hexagonal NbN (P-62m, #189), neutral N self-interstitial (N_i), simulation box of 36 atoms; r2SCAN; average DOS within approximately ±0.4 eV of the Fermi level: 0.098 states/eV per atom
V8Al3Ga (Immm); PBEsol; average DOS within approximately ±0.4 eV of the Fermi level: 0.980 states/eV per atom; V2Ga–V2Al mixing energy (I4/mmm endmembers as reference): 1.245 meV/atom
β-U2N3; rVV10; average DOS within approximately ±0.4 eV of the Fermi level: 1.202 states/eV per atom; spin polarization around the Fermi energy: 77.93 %; largest single-site spin moment (m_max): 1.182 Bohr magnetons
monoclinic Sn3Si4 (C2/m, #12), neutral Sn on the Si site (Sn_Si) (site 4 of 4), simulation box of 42 atoms; r2SCAN+SOC; average DOS within approximately ±0.4 eV of the Fermi level: 0.028 states/eV per atom
tetragonal ZrAuAl2 (P4/mmm, #123), neutral missing Al atom (V_Al), simulation box of 32 atoms; r2SCAN; average DOS within approximately ±0.4 eV of the Fermi level: 0.418 states/eV per atom
rhombohedral Ta2Nb2CrC5 (R-3m, #166), Hf substitutional on Ta (Hf_Ta), 1-in-8 replacement; PBEsol; average DOS within approximately ±0.4 eV of the Fermi level: 0.416 states/eV per atom; spin polarization around the Fermi energy: 22.87 %; total magnetic moment per cell: 6.475 Bohr magnetons; largest single-site spin moment (m_max): 1.567 Bohr magnetons
Ti4Cr2C3N3 (P3m1), P substituting for C (site 3 of 3), 1 in 12; r2SCAN; average DOS within approximately ±0.4 eV of the Fermi level: 0.238 states/eV per atom; spin polarization around the Fermi energy: -22.41 %; total magnetic moment per cell: 14.55 Bohr magnetons; largest single-site spin moment (m_max): 2.729 Bohr magnetons
cubic Nb6MnRh (Pm-3, #200), Au substitutional on Rh (Au_Rh), 1-in-4 replacement; r2SCAN+SOC; average DOS within approximately ±0.4 eV of the Fermi level: 0.849 states/eV per atom
Hf3TaRu2 (P4/mmm), neutral Ru-on-Ta antisite, 24-atom cell; HSE03; average DOS within approximately ±0.4 eV of the Fermi level: 0.518 states/eV per atom
CV2 (P-3m1), Ir substituting for V, 1 in 18; BEEF-vdW; average DOS within approximately ±0.4 eV of the Fermi level: 0.604 states/eV per atom
tetragonal Hf5Te4 (I4/m, #87), Y substitutional on Hf (Y_Hf) (12-fold site), Y doping level: 6.67%; SG4; average DOS within approximately ±0.4 eV of the Fermi level: 0.600 states/eV per atom
monoclinic In4AlGaAs4Sb2 (C2/m, #12); PBEsol; average DOS within approximately ±0.4 eV of the Fermi level: 0.462 states/eV per atom; In2AlAs2Sb–In2GaAs2Sb mixing energy (P-3m1 endmembers as reference): -0.067 meV/atom
tetragonal NbPd14Zn (P4/mmm, #123); r2SCAN; average DOS within approximately ±0.4 eV of the Fermi level: 0.936 states/eV per atom
monoclinic Pd3NiSi4 (Pm, #6), neutral missing Si atom (V_Si) (site 3 of 4), simulation box of 32 atoms; r2SCAN; average DOS within approximately ±0.4 eV of the Fermi level: 0.242 states/eV per atom
LaAu5 (P6/mmm); PBEsol; average DOS within approximately ±0.4 eV of the Fermi level: 0.546 states/eV per atom
cubic Mg2VO4 (Fd-3m, #227); r2SCAN; average DOS within approximately ±0.4 eV of the Fermi level: 0.191 states/eV per atom; spin polarization around the Fermi energy: 99.87 %; largest single-site spin moment (m_max): 0.813 Bohr magnetons